DFT results

formula & case & theory & remark & lowest of three O normal-mode frequencies (imaginary), host fixed [cm-1] & O vibrational frequency (host atoms fixed, middle of three modes) [cm-1] & vibrational frequency ν$_{max}$ of O (highest of 3 modes, fixed host) [cm-1] \\
\hline
added oxygen atom in amorphous Ti$_{60}$Ni$_{40}$ & in one cell, at the highest saddle of the easiest endless path, with nearby atoms Ti 1.93, Ni 1.96, Ti 1.97, Ti 2.08 Å away & DFT (r2SCAN) & a learned potential made the glass & 123 & 415 & 563 \\